uncoated NiAl(110) substrate, ordered monolayer of C6H6O (R-OH → RO* + ½ H2, R = phenyl) by rev-vdW-DF2 (remark: this kind of calculation missed its lab check) => energetically most favourable coverage on a per-molecule basis, of 3.46 and 4.33 4.33 molecules/nm²